According to PET-OMat-S (machine-learned potential), MgBe₂P₂ [P3̄m1, #164] (remark: without LO-TO splitting) has a highest-frequency Γ mode without LO–TO splitting of 506 cm^-1.